Simulation summary

Crystal; Space group; Case; Functional; Remark; Surface energy per unit area [J m-2]
Ti3WIr2 (101); #123; film 8.8 angstroms in thickness; PET-OMat-S (machine-learned potential); -; 2.65
La6InSn2 (10-10); #189; film 22.6 angstroms in thickness; PET-OMat-S (machine-learned potential); -; 0.70
Nb6Mo5Co (001); #71; film 20.2 angstroms in thickness; HSE06; doubtful: it includes the strain energy of another functional's geometry; 3.08
ThFe2Ge2 (101); #139; film 3.8 angstroms in thickness; rVV10; doubtful: it includes the strain energy of another functional's geometry; 1.57
YbBr2; Pnnm; (010) surface, 16.9 Å film; HSE06; -; 0.23
TiGa; I41/amd; (001) surface, 9.6 Å film; HSE06; doubtful: it includes the strain energy of another functional's geometry; 1.49
CdInPS; R3m; (11-20) surface, 8.3 Å film; r2SCAN; -; 0.57
Mg2HgZnS4 (100); #121; film 5.7 angstroms in thickness; r2SCAN; -; 0.97
Hf3Ni2Si4; C2/m; (110) surface, 10.7 Å film; PBEsol; -; 2.11
NbNi2Zn3 (101); #123; film 10.9 angstroms in thickness; HSE06; doubtful: it includes the strain energy of another functional's geometry; 1.99
LaNiCuSi2 (100); #129; film 6.1 angstroms in thickness; PET-OMat-S (machine-learned potential); -; 1.32
InAl2NP2 (100); #119; film 3.7 angstroms in thickness; HISS; doubtful: it includes the strain energy of another functional's geometry; 0.69
BaPdO3 (10-10); #186; film 9.8 angstroms in thickness; r2SCAN; -; 0.55
Co2Ni (001); #141; film 10.3 angstroms in thickness; MEAM (force field); -; 1.95
Ca4AgCuN2 (110); #38; film 7.1 angstroms in thickness; HSE06; doubtful: it includes the strain energy of another functional's geometry; 1.20
Ir2Co (100); #12; film 9.3 angstroms in thickness; HSE06; doubtful: it includes the strain energy of another functional's geometry; 2.86
Pd2Ge (101); #139; film 13.3 angstroms in thickness; SevenNet-0 (machine-learned potential); doubtful; 0.96
Zr4CSb2As (11-20); #164; film 7.2 angstroms in thickness; HSE06; doubtful: it includes the strain energy of another functional's geometry; 1.47
Pd2NiGe4 (11-20); #166; film 3.9 angstroms in thickness; r2SCAN; -; 1.00
RbPS3 (110); #71; film 10.7 angstroms in thickness; SevenNet-l3i5+D3(BJ) (machine-learned potential); -; 0.16
V7Si; I4/mmm; (100) surface, 6.3 Å film; PBEsol; -; 2.69
Pd2AuBi4 (10-11); #166; film 3.9 angstroms in thickness; mBEEF; doubtful: it includes the strain energy of another functional's geometry; 0.30
Ga4AlN2As3 (11-20); #160; film 3.7 angstroms in thickness; PBEsol; -; 0.20
CaLaCuTe3; P21/m; (110) surface, 7.7 Å film; HSEsol; doubtful: it includes the strain energy of another functional's geometry; 0.47
CaZnPtGe2 (100); #119; film 8.3 angstroms in thickness; PBEsol; -; 0.99
In3Se2; R-3m; (10-11) surface, 10.5 Å film; PET-OMAD-S (machine-learned potential); -; 0.49
TaW (010); #2; film 10.5 angstroms in thickness; LDA; doubtful: it includes the strain energy of another functional's geometry; 3.57
Y3Rh2Au3 (10-10); #189; film 6.2 angstroms in thickness; HISS; doubtful: it includes the strain energy of another functional's geometry; 1.56
Nb2MoGa2; P4/mbm; (100) surface, 10.1 Å film; HISS; doubtful: it includes the strain energy of another functional's geometry; 2.90
CaFeNiAs2 (100); #119; film 6.0 angstroms in thickness; PET-OMat-S (machine-learned potential); not the ground state; 1.00
Rh2Pt (110); #139; film 9.5 angstroms in thickness; PBEsol; -; 2.66
IrB2 (100); #59; film 7.8 angstroms in thickness; r2SCAN; -; 1.92